Computed values

Formula & Symmetry & Case & Theory & Energy relative to the unstrained cell [meV/atom] & Shear stress [GPa] \\
\hline
SrCaVO4 (strontium calcium vanadium oxide) & I4mm, no. 107 & [110], [001] shear strain component = +3% & CHGNet 0.3.0 (machine-learned potential) & 1.479 & 1.259 \\